Computed values

compound & space group & case & functional & remark & electron affinity [eV] & experiment \\
\hline
orthorhombic HfS$_4$Sn & Imma & (110) surface, 5.1 Å thick film & vdW-DF & - & 4.74 & - \\
InGaAl2N4 & Cm & (010) surface, 8.1 Å film & LDA & - & 4.30 & - \\
rhombohedral Bi2Se3 & R-3m & sheet, 1 layer & PBE+D3 & - & 4.99 & - \\
monoclinic Bi$_2$BrI$_5$ & Cm & freestanding sheet, 4 ML & PBEsol+D3(BJ) & doubtful & 4.43 & - \\
cubic MgO (magnesia) & Fm-3m & (110) surface, 14.9 Å thick film & PBEsol & - & 2.50 & MgO (Fm-3m): electron affinity 1 eV \\
PbSeO$_3$ (lead selenite) & - & freestanding sheet & PBE & - & 2.42 & - \\
cubic HgTe (mercuric telluride) & F-43m & (110) surface, 9.4 Å thick film & PBEsol & - & 4.44 & HgTe (F-43m): electron affinity 5.5 eV \\
monoclinic ZrTiO$_4$ (zirconium titanate) & C2/m & (100) surface, 10.1 Å thick film & HSE06 & - & 3.48 & - \\
monoclinic Li$_2$ZnGeO$_4$ (lithium zinc germanate) & C2/m & (010) surface, 4.4 Å thick film & PBEsol & - & 3.82 & - \\
orthorhombic Cd$_2$MgO$_2$S$_2$Zn & Amm2 & (110) surface, 8.7 Å thick film & PBE & - & 4.35 & - \\
orthorhombic MoO$_6$W & Pmn2$_1$ & freestanding sheet, 3 ML & PBE & doubtful & 6.87 & - \\
rhombohedral HfNI (hafnium nitride iodide) & R-3m & freestanding sheet, 3 ML & LDA & - & 4.34 & - \\
zinc-blende CdSe & F-43m & (110) surface, 8.8 Å film & PBEsol & - & 4.48 & CdSe (wurtzite, P63mc): electron affinity 4.95 eV (300 K) \\
diamond cubic silicon & Fd-3m & (001) surface, 8.2 Å film with H-terminated surfaces & HSE06@PBE & - & 3.35 & - \\
WMoS4 & - & sheet & PBE0 & - & 3.72 & - \\
BiInS3 & P21/m & (010) surface, 7.7 Å film & PBEsol & - & 3.91 & - \\
monoclinic HfS$_2$Se$_2$Zr & C2/m & freestanding sheet, 2 ML & PBE+D3(BJ) & - & 5.31 & - \\
orthorhombic K$_2$Se$_3$ (potassium triselenide) & Cmc2$_1$ & (110) surface, 12.0 Å thick film & PBE & - & 3.22 & - \\
monoclinic MoSe$_4$W & C2/m & freestanding sheet, 2 ML & optB88-vdW & - & 4.12 & - \\
tetragonal CdS$_3$Zn$_2$ & I-4m2 & (100) surface, 7.9 Å thick film & PBE & - & 4.01 & - \\
anatase-type ZrO2 & I41/amd & (001) surface, 5.3 Å film & PBE & - & 2.26 & ZrO2 (phase not stated): electron affinity 2.5 eV \\
CuPt-ordered AlAs$_2$Ga & R3m & (11-20) surface, 4.1 Å thick film & HSE06 & - & 3.43 & - \\
tetragonal PtS (platinum monosulfide) & P4$_2$/mmc & (101) surface, 18.3 Å thick film & PBEsol & - & 5.25 & - \\
wurtzite zinc(II) selenide & - & (10-10) surface, 13.8 Å thick film & LDA & - & 4.17 & ZnSe (F-43m): electron affinity 4.09 eV (300 K) \\
Th2CeO6 & Immm & (001) surface, 5.8 Å film & HSE06 & - & 1.73 & - \\
trigonal Al$_2$B$_3$GaN$_3$P$_3$ & P31m & (10-10) surface, 9.6 Å thick film & PBE+D3(BJ) & - & 3.60 & - \\
orthorhombic In$_2$N$_5$Sc$_2$Y & Immm & (010) surface, 4.7 Å thick film & PBE & - & 2.99 & - \\
orthorhombic Ge$_2$Si & Imma & (100) surface, 5.9 Å film with H-terminated surfaces & revPBE & - & 3.02 & - \\
rhombohedral In$_2$SeTe & R3m & freestanding sheet, 1L & LDA & doubtful & 4.33 & - \\
trigonal HfSSe & P3m1 & freestanding sheet, 3 ML & PBE & doubtful & 5.38 & - \\
trigonal CGeSi & P3m1 & (11-20) surface, 10.0 Å thick film & PBE & - & 4.40 & - \\
monoclinic AlInP$_2$ & Cm & (010) surface, 6.0 Å thick film & PBEsol & - & 4.43 & - \\